r2SCAN run on Rb3AgPd2F9 (P-3m1, No. 164) finished: number of electrons in occupied 4p states per Rb atom = 6.0, rubidium 4p band centre (filled states only, Fermi level at zero) = -9.81 eV, number of electrons in occupied 4d states per Ag atom = 9.6, silver 4d band centre (filled states only, Fermi level at zero) = -2.59 eV, number of electrons in occupied 4d states per Pd atom = 8.3, palladium 4d band centre (filled states only, Fermi level at zero) = -2.55 eV
r2SCAN run on Ti2VSbN (Cmcm, No. 63) finished: number of electrons in occupied 5p states per Sb atom = 3.7, antimony 5p band centre (filled states only, Fermi level at zero) = -4.21 eV, number of electrons in occupied 2p states per N atom = 4.2, nitrogen 2p band centre (filled states only, Fermi level at zero) = -5.72 eV
r2SCAN run on ScTa6C3S6 (C2/m) finished: number of electrons in occupied 3d states per Sc atom = 1.7, number of electrons in occupied 5d states per Ta atom = 3.8, number of electrons in occupied 2p states per C atom = 3.4, carbon 2p band centre (filled states only, Fermi level at zero) = -5.24 eV, number of electrons in occupied 3p states per S atom = 4.6, sulfur 3p band centre (filled states only, Fermi level at zero) = -4.51 eV
r2SCAN run on Sr2O(CN2) (R-3m, No. 166) finished: number of electrons in occupied 2p states per C atom = 1.9, centroid of the occupied C 2p PDOS (E_VBM = 0) = -4.33 eV, number of electrons in occupied 2p states per O atom = 5.4, centroid of the occupied O 2p PDOS (E_VBM = 0) = -1.11 eV, number of electrons in occupied 2p states per N atom = 4.1, centroid of the occupied N 2p PDOS (E_VBM = 0) = -2.66 eV
r2SCAN run on LaLu3S6 (P21/m, No. 11) finished: number of electrons in occupied 5d states per La atom = 1.7, number of electrons in occupied 4f states per La atom = 0.2, centroid of the occupied La 4f PDOS (E_VBM = 0) = -1.77 eV, number of electrons in occupied 5d states per Lu atom = 1.8, number of electrons in occupied 4f states per Lu atom = 14, centroid of the occupied Lu 4f PDOS (E_VBM = 0) = -4.17 eV
r2SCAN+rVV10 run on C15H16FeO2 (P21, No. 4) finished: number of electrons in occupied 2p states per O atom = 4.5, centroid of the occupied O 2p PDOS (E_VBM = 0) = -5.07 eV
r2SCAN run on Li2AcPO (Cmcm, No. 63) finished: number of electrons in occupied 2p states per O atom = 4.9, centroid of the occupied O 2p PDOS (E_VBM = 0) = -3.93 eV
r2SCAN+rVV10 run on CeTe3 (Cmcm, No. 63) finished: number of electrons in occupied 5d states per Ce atom = 2.1, number of electrons in occupied 4f states per Ce atom = 1.1, cerium 4f band centre (filled states only, Fermi level at zero) = -0.42 eV, number of electrons in occupied 5s states per Te atom = 1.8, tellurium 5s band centre (filled states only, Fermi level at zero) = -11.15 eV, number of electrons in occupied 5p states per Te atom = 4.2
r2SCAN run on Co3Sn4 (C2/m, No. 12) finished: number of electrons in occupied 3d states per Co atom = 7.9, cobalt 3d band centre (filled states only, Fermi level at zero) = -2.10 eV, number of electrons in occupied 5s states per Sn atom = 1.5, tin 5s band centre (filled states only, Fermi level at zero) = -7.47 eV, number of electrons in occupied 5p states per Sn atom = 2.7, tin 5p band centre (filled states only, Fermi level at zero) = -3.55 eV
r2SCAN+rVV10 run on Tl3As2Br9 (Cm) finished: number of electrons in occupied 4p states per Br atom = 5.3, centroid of the occupied Br 4p PDOS (E_VBM = 0) = -2.07 eV
r2SCAN+rVV10 run on BaCa2MnSe4 (Cmcm) finished: number of electrons in occupied 5p states per Ba atom = 6.0, centroid of the occupied Ba 5p PDOS (E_VBM = 0) = -12.65 eV, number of electrons in occupied 3d states per Mn atom = 5.4, centroid of the occupied Mn 3d PDOS (E_VBM = 0) = -2.57 eV, number of electrons in occupied 4p states per Se atom = 5.3, centroid of the occupied Se 4p PDOS (E_VBM = 0) = -1.82 eV
r2SCAN+rVV10 run on NiPt2Se6 (C2/m, No. 12) finished: number of electrons in occupied 3d states per Ni atom = 8.6, nickel 3d band centre (filled states only, Fermi level at zero) = -3.07 eV, number of electrons in occupied 5d states per Pt atom = 8.4, platinum 5d band centre (filled states only, Fermi level at zero) = -4.41 eV, number of electrons in occupied 4p states per Se atom = 4.3, selenium 4p band centre (filled states only, Fermi level at zero) = -3.69 eV
r2SCAN run on VRuRhZn (F-43m) finished: number of electrons in occupied 3d states per Zn atom = 9.9, zinc 3d band centre (filled states only, Fermi level at zero) = -7.47 eV
r2SCAN+rVV10 run on Sb7O6F9 (Aem2, No. 39) finished: number of electrons in occupied 2p states per F atom = 5.6, centroid of the occupied F 2p PDOS (E_VBM = 0) = -4.40 eV
r2SCAN run on TaMnRu2 (P4/mmm) finished: number of electrons in occupied 5d states per Ta atom = 3.8, tantalum 5d band centre (filled states only, Fermi level at zero) = -3.49 eV, number of electrons in occupied 3d states per Mn atom = 5.5, manganese 3d band centre (filled states only, Fermi level at zero) = -3.02 eV, number of electrons in occupied 4d states per Ru atom = 7.4, ruthenium 4d band centre (filled states only, Fermi level at zero) = -2.98 eV
r2SCAN run on BaPt2Zn2 (I4/mmm, No. 139) finished: number of electrons in occupied 5p states per Ba atom = 6.0, barium 5p band centre (filled states only, Fermi level at zero) = -13.30 eV, number of electrons in occupied 5d states per Pt atom = 9.4, platinum 5d band centre (filled states only, Fermi level at zero) = -3.00 eV, number of electrons in occupied 3d states per Zn atom = 10, zinc 3d band centre (filled states only, Fermi level at zero) = -7.26 eV